When V_O + N near the interface of a-SiO2 on a-InGaZnO4 (6.4 Å into the amorphous InGaZnO4 from interface 1) is calculated with HISS (remark: one site in one model; a nearby site is lower; a lower state of another sort isn't counted; a lower structure may be missing; not checked against measurements), the E_bind of N (isolated-atom reference, positive = stable against loss of the atom), same charge +2 with and without the atom is 3.10 eV.